Simulation summary

| crystal | symmetry | theory | DOS at EF with SOC [per eV per atom] |
|---|---|---|---|
| Bi2Ag2La | Cmcm | r2SCAN+rVV10 | 0.27 |